Simulation summary

## 4H-SiC (P63mc), Cl on C's site next to N on C's site, 4H polytype, charge +1, spin 1/2, on the hexagonal site of C and the hexagonal site of C, about C1 symmetry
DFT-HSE06 results
net spin magnetization summed over all C sites: 0.27 electrons
net spin magnetization summed over all Cl sites: 0.02 electrons
net spin magnetization summed over all N sites: 0.00 electrons
net spin magnetization summed over all Si sites: 0.70 electrons

## diamond (C), substitutional Nb (NbC), net charge -1, total spin 1, approximate point group Td
DFT-HSE06 results
net spin magnetization summed over all C sites: 0.74 electrons
net spin magnetization summed over all Nb sites: 1.25 electrons